crystal & symmetry & case & functional & result \\
\hline
V$_6$CrGe (vanadium chromium germanide) & Pm$\bar{3}$ & - & PBEsol & atomic volume 12.7 Å^3/atom \\
PbZrO$_3$ (lead zirconium oxide) & R$\bar{3}$c & +4.5% shear deformation between [1$\bar{1}$00] and [0001] & revTPSS & calculated E$_g$^dir 2.408 eV \\
MoGeO$_4$ & P$\bar{4}$2$_1$m & - & vdW-DF-cx & density of states within about 0.4 eV of the Fermi energy 0.367 states/eV per atom; spin polarization near E$_F$ 12.68 %; largest atomic spin magnetic moment 1.202 μ_B \\
ZnHg$_2$SSe$_2$ & P3m1 & - & r²SCAN & calculated density 8.561 g/cm^3; mean nearest-neighbour (NN) spacing 2.727 Å; unit-cell edge length a 3.886 Å; c-axis length 9.736 Å; Zn-site bond length averaged over the 6 nearest neighbours 2.644 Å \\
ZrTiVN$_3$ (zirconium titanium vanadium nitride) & P3m1 & (11$\bar{2}$0) plane strained biaxially by -3% & PBEsol & atomic volume 9.5 Å^3/atom \\
VOCl & - & freestanding sheet, strained +4.8% along both in-plane axes & r²SCAN & largest atomic spin magnetic moment 1.889 μ_B; E$_{strained}$ − E$_{unstrained}$ 43.08 meV atom⁻¹; average in-plane stress (tensile positive) 6.589 N/m \\
VInSbF$_6$ & P3 & moments aligned in the same direction & PBEsol & net spin moment 0.33 Bohr magnetons per atom \\
Mo-Cu compound MoCu$_2$ & I4/mmm & - & PBEsol+DMFT & max. long-lived d moment (PM state) 0.126 μ_B; max. d-shell μ$_{inst}$ 1.770 μ_B; quasiparticle mass enhancement 1.092 \\
Co-Ni-Pb compound CoNi$_2$Pb & P4/mmm & - & v2-sregTM & calculated E$_{gap}$ 0.00 eV \\
Ba$_3$CdO$_4$ (barium cadmium oxide) & Cmmm & - & LDA & E$_{form}$ -2.35 eV per atom \\
SrB$_2$PtO$_6$ & R$\bar{3}$ & - & PBEsol & calculated E$_g$^dir 2.446 eV \\
Hf-Ti-Pt compound HfTi$_2$Pt & Ama2 & - & r²SCAN & calculated density 11.40 g/cm^3; mean nearest-neighbour (NN) spacing 2.640 Å; unit-cell edge length a 5.107 Å; b-axis lattice constant 7.330 Å; c-axis length 7.303 Å; Hf-site bond length averaged over the 14 nearest neighbours 2.999 Å \\